DFT results

a-SiO2 with a surface OH coverage of 4.1 per nm², reaction [C4H12NSi]* + Ru(acac)2(CO)2 → [C4H12NSi]Ru(acac)2(CO)* + CO (Ru(acac)2(CO)2 = bis(acetylacetonato)dicarbonylruthenium) at a full inhibitor layer of bis(dimethylamino)dimethylsilane (bound by SiMe2(NMe2)2 + H* → SiC4H12N* + C2H7N; 2.1 per nm²), A = 1.45 nm², P = 10 Pa by transition-state theory on HSE06-D3(BJ)//r²SCAN+rVV10 (remark: not checked against measurements; one patch of a glass that a learned potential made; the slab has a lower form; with estimated vibrations) => log10(net TOF / s⁻¹) at 150 °C, without competing reactions -21.4, log10(net TOF / s⁻¹) at 250 °C, without competing reactions -18.1, log10(net TOF / s⁻¹) at 350 °C, without competing reactions -15.8